DFT results

Crystal; System; Theory; Remark; log10 of the reverse reaction rate per site in s⁻¹ at unit coverages and 300 °C
the reaction OH* → H* + O* on Ru(10-15) precovered with 8.9 O per nm²; 1.35 nm² cell; harmonic transition-state theory on rev-vdW-DF2; "this method missed its lab check on clean surfaces' barriers; the layer rearranges into a higher form than its reference, and a lower one may exist; the barrier may be too high, as the path starts above the reactants' lowest state; the search may have missed a lower arrangement of the layer"; 7.7